- CaSn2Se3 (P-3m1, No. 164): r2SCAN+rVV10 atomic volume 26.9 A^3/atom
- Li2Cu2ThS4 (R-3m, No. 166): DFT (r2SCAN) atomic volume 19.2 A^3/atom
- cesium manganese iodide (P6_3/mmc, No. 194): DFT (PBE) magnetization M 0.00 Bohr magnetons per atom
- Ba2CoPtO6 (P-3m1, No. 164): r2SCAN+U atomic volume 14.2 A^3/atom
- Mg2Ni3GaO8 (Imm2, No. 44): DFT (r2SCAN) highest magnetic moment on any atom 1.75 μ_B, magnetic polarization J 0.09 T, absolute spin polarisation at the Fermi level 100 %, FM stabilisation energy against the most favourable competing order -71 meV per magnetic atom
- GdBe2 (Fd-3m, No. 227): DFT (PBE) atomic volume 15.1 A^3/atom
- LuNi2Si2 (I4/mmm): DFT (r2SCAN) shear modulus of elasticity 75 GPa, elastic modulus 193 GPa
- CoTeO4 (Pnc2): r2SCAN+rVV10 transport spin polarization for the optimal current direction 0.0 %, maximum altermagnetic spin splitting 0.00 eV, avg. altermagnetic splitting ΔE_avg 0.000 eV, energy gain of the most stable altermagnetic configuration over the lowest non-altermagnetic one -0.6 meV per magnetic atom
- RbYTe5 (P4bm, No. 100): hybrid DFT (HSE06) calculated lowest direct bandgap 0.97 eV
- La9Mn2I8 (P-3m1, No. 164): DFT (r2SCAN) ρ 6.35 g/cm³, formation energy ΔEcp relative to the most competing phases 7 meV per atom, cohesive energy 3.79 eV/atom, total DOS at the Fermi energy 0.28 per eV per atom
- Na2LiScO2(N3)2 (Cm, No. 8): r2SCANh calculated lowest direct bandgap 4.81 eV, formation energy ΔEcp relative to the most competing phases 69 meV per atom
- Mn3Fe3Al2C (R3m, No. 160): DFT (r2SCAN) magnetization M 1.68 Bohr magnetons per atom